DFT results

r2SCAN with semicore states run on amorphous InGaZnO₄ quenched at 270 K/ps, O atom (bonded to 1 In and 2 Ga at 1.82 to 2.30 Å), melt-quench model no. 8, without defects (remark: such values missed their lab check; a learned potential made the glass) finished: ¹⁷O quadrupolar coupling constant C_Q = 5.51 MHz